Computed values

| formula | case | functional | remark | result |
|---|---|---|---|---|
| h-BN-like layered hexagonal GaN (layers held flat) | +1% biaxial strain relative to the wurtzite phase's (0001) plane | HSE06 on r2SCAN+rVV10 geometries | this method missed its lab check | calculated band gap E_g 3.11 eV |
| zb-AlN:Ca,Si with Ca on 4.17% and Si on 4.17% of cation sites | 0 GPa, Al44Ca2Si2N48 quasirandom supercell, single configuration | r2SCAN+rVV10 | the same calculation in HSE06 missed its lab check | calculated band gap E_g (counting any defect levels) 2.58 eV |
| zinc blende AlN with Sc on 66.7% of the cation sites | stress-free, one quasi-random Sc32Al16N48 cell | r2SCAN+rVV10 | the same calculation in HSE06 missed its lab check | calculated band gap E_g (counting any defect levels) 2.82 eV |
| Sc-doped GaN in the planar-constrained layered hexagonal phase (50% cation substitution, dopants sequentially filling neighboring (0001) planes) | fully relaxed Ga24Sc24N48 supercell | r2SCAN+rVV10 | the same calculation in HSE06 missed its lab check | calculated band gap E_g (counting any defect levels) 2.44 eV |
| HfO2 in the tetragonal P42/nmc structure with Dy replacing 12.5% of the cations, charge-balanced by vacancies on 3.12% of the O sites | 0 GPa, Hf28Dy4O62 quasirandom supercell, single configuration | HSE06 on r2SCAN+rVV10 geometries | not checked against measurements; the tetragonal cell is distorted, and is tetragonal only on average; 4f levels left out | calculated band gap E_g (counting any defect levels) 6.00 eV |
| wurtzite AlN with Hf on 4.17% of the cation sites and C on 4.17% of the anion sites | stress-free, one quasi-random Al46Hf2C2N46 cell | HSE06 | this method missed its lab check | calculated band gap E_g (counting any defect levels) 4.79 eV |
| h-AlN (layers fixed flat) with 8.33% La on the cation sublattice in fully substituted c-axis columns | fully relaxed Al44La4N48 supercell | HSE06 on r2SCAN+rVV10 geometries | this method missed its lab check | calculated band gap E_g (counting any defect levels) 3.26 eV |
| zinc blende GaN with Ca on 8.33% of the cation sites and Ti on 8.33% of the cation sites | stress-free, one quasi-random Ga40Ca4Ti4N48 cell | HSE06 on r2SCAN+rVV10 geometries | this method missed its lab check | calculated band gap E_g (counting any defect levels) 2.79 eV |
| wurtzite-type AlN with magnesium substituted on 16.7% and hafnium on 16.7% of the cation sites | (0001) film, +3% biaxial strain, one Al32Mg8Hf8N48 SQS | LDA | the same calculation in HSE06 missed its lab check | calculated band gap E_g (counting any defect levels) 1.85 eV |
| monoclinic P21/c phase of Hf0.5Zr0.5O2 with 3.12 cat.% Ge and an uncompensated O-vacancy site fraction of 3.12% | 0 GPa, Zr16Hf15GeO62 quasirandom supercell, single configuration | HSE06 on r2SCAN+rVV10 geometries | not checked against measurements | calculated band gap E_g (counting any defect levels) 2.75 eV |
| P21/c monoclinic phase of HfO2 with Al dopants on 6.25% of cation sites and V co-dopants on 6.25% | 0 GPa, Hf28Al2V2O64 quasirandom supercell, single configuration | HSE06 | not checked against measurements | calculated band gap E_g (counting any defect levels) 3.54 eV |
| ZrO2 in the tetragonal P42/nmc structure with Ba replacing 3.12% of the cations, charge-balanced by vacancies on 1.56% of the O sites | in-plane lattice fixed to the polar phase's (111) plane at -3% biaxial strain, most stable orientation of this phase, one Zr31BaO63 special quasirandom structure | r²SCAN | not checked against measurements; the tetragonal cell is distorted, and is tetragonal only on average | calculated band gap E_g (counting any defect levels) 4.43 eV |
| a 4-layer stack of BN in Ab Ba Ab Ba stacking | sites lettered from the bottom, anions in capitals | HSE06 on r2SCAN+rVV10 geometries | not checked against measurements | calculated band gap E_g 5.61 eV |
| Sc-doped wurtzite GaN with Sc on 37.5% of cation sites | zero stress, single Ga30Sc18N48 SQS, homogeneous polarization switching via the nonpolar h-BN-like phase | HSE06 on r2SCAN+rVV10 geometries | - | calculated band gap E_g (at the transition state) 2.83 eV |
| polar orthorhombic (Pca21) Hf0.5Zr0.5O2 with Dy on 6.25% of the cation sites and compensating vacancies on 1.56% of the O sites | stress-free, one quasi-random Hf15Zr15Dy2O63 cell, uniform polarization reversal with the polar and spacer layers swapping roles | HSE06 on r2SCAN+rVV10 geometries | 4f levels left out | calculated band gap E_g (at the transition state) 5.19 eV |
| cerium-doped HfO2, monoclinic P21/c polymorph, 3.12% cation-site doping | 0 GPa, Hf31CeO64 quasirandom supercell, single configuration | r²SCAN | not checked against measurements | calculated band gap E_g (counting any defect levels) 2.42 eV |
| polar orthorhombic HfO2 (space group Pca2_1) with 6.25% of the cations replaced by Lu and 6.25% by Ta | 0 GPa, Hf28Lu2Ta2O64 quasirandom supercell, single configuration | HSE06 | not checked against measurements | calculated band gap E_g (counting any defect levels) 5.42 eV |
| Ti-doped polar orthorhombic ZrO2 (Pca2₁) with Ti on 18.8% of cation sites | 0 GPa, Zr26Ti6O64 quasirandom supercell, single configuration | HSE06 on r2SCAN+rVV10 geometries | not checked against measurements | calculated band gap E_g (counting any defect levels) 4.43 eV |
| Y-doped polar orthorhombic ZrO2 (Pca2₁) with Y on 6.25% of cation sites and charge-compensating vacancies on 1.56% of O sites | 0 GPa, one Zr30Y2O63 quasirandom supercell, lowest of the unconstrained ferroelectric switching paths found, 32 formula units | HSE06 on r2SCAN+rVV10 geometries | - | calculated band gap E_g (at the transition state) 5.23 eV |
| h-BN-like AlN with 8.33% Lu substitution on the cation sublattice, layers constrained to be planar | epitaxial constraint: wurtzite-phase (0001), biaxial strain -1%, single quasirandom configuration, Al44Lu4N48 | HSE06 on r2SCAN+rVV10 geometries | this method missed its lab check | calculated band gap E_g (counting any defect levels) 4.05 eV |
| wurtzite-type AlN with beryllium substituted on 4.17% and tin on 4.17% of the cation sites | 0 GPa, Al44Be2Sn2N48 quasirandom supercell, single configuration | HSE06 | this method missed its lab check | calculated band gap E_g (counting any defect levels) 4.83 eV |
| Al/Ta co-substituted anatase TiO2 with 2 Al and 2 Ta on the Ti sublattice per 8 f.u. | most stable configuration found, fully relaxed cell, C222 symmetry | PBEsol | not checked against measurements | calculated band gap E_g 2.45 eV |
| rutile TiO2 with 2 Ti replaced by La and 2 O by Cl in a supercell of 8 formula units | most stable configuration found, fully relaxed cell, P1 symmetry | HSE06 on r2SCAN+rVV10 geometries | not checked against measurements; the rutile cell is probably only metastable; the rutile cell is partly reconstructed | calculated band gap E_g 4.24 eV |
| Ruddlesden-Popper Sr2TiO4 with 1 K for Sr and 1 Ta for Ti in 4 formula units | lowest arrangement found, stress-free, space group Pmm2 | PBEsol | not checked against measurements | calculated band gap E_g 1.89 eV |